Simulation summary

- Si(111) with coverages θ_H = 2/3 and θ_Br = 1/3 at strain ε = −3%: r2SCAN electron affinity 4.56 eV